First-principles data

Formula; Space group; Method; Remark; CBM effective mass [m_e]
orthorhombic Ga₂Al₂N₃P; Cmm2, no. 35; MS-PBEl; doubtful: the gap is so narrow that the bands may be inverted; 0.25
monoclinic Rb₂HfBr₄I₂; C2/m, no. 12; hybrid DFT (HSE06); doubtful; 1.60
cubic ZrRhAs; F4̄3m, no. 216; DFT (r2SCAN); -; 0.37
CsK3Te2; P-4m2; DFT (LDA); -; 0.29
monoclinic CaInO₂Br; C2/m, no. 12; MN15-L; -; 0.35
rhombohedral CsAsS₂; R3̄m, no. 166; TASK; -; 0.26
orthorhombic Ra₃SrS₄; Cmmm, no. 65; mBJ; doubtful; 0.54
Cu2SnO2; C2/c; DFT-PBEsol; -; 0.31
Ba2YLuO5; P1; DFT-PBEsol; -; 0.49
CaMgSe2; C2/m; DFT (r2SCAN); -; 0.26
triclinic HHgCl₃; P1̄, no. 2; r2SCAN+D3(BJ); -; 0.59
AgAuC2N2S2; Pmn21; hybrid DFT (HSE06); -; 0.72